Calculated properties

compound  case  functional  remark  result
Mo(N(CH3)2)4 adsorbed on Mo(321) precovered with 5.4 CH3 per nm²  1.67 nm² cell  rev-vdW-DF2  this method missed its lab check on clean surfaces; the layer rearranges into a higher form than its reference, and a lower one may exist; the search may have missed a lower arrangement of the layer  adsorption energy ΔE_ads (exothermic negative) -2.22 eV
NO on Cl/Rh(111) at an Cl precoverage of 6.0 atoms/nm²  1.01 nm² cell  optB88-vdW//rev-vdW-DF2  the same calculation in rev-vdW-DF2 missed its lab check on clean surfaces  adsorption energy ΔE_ads (exothermic negative) -2.23 eV; E_ads − E_ads(clean surface), positive if weaker 0.37 eV
H2 adsorbed on ethylbenzene-precovered Ru(10-15) (2.4 PhEt/nm²)  1.69 nm² cell, PhEt: ethylbenzene  optB88-vdW//rev-vdW-DF2  the same calculation in rev-vdW-DF2 missed its lab check on clean surfaces; an adsorbed state may be short-lived; it may split as it lands  adsorption energy ΔE_ads (exothermic negative) -0.11 eV
SiH3(NMe2) adsorbed on bare amorphous HfO2  coverage 0.84 per nm², intact  rev-vdW-DF2//r²SCAN+rVV10  not checked against measurements; one small patch, and a learned potential made the glass  adsorbate binding energy E_b (more negative = stronger binding) -1.77 eV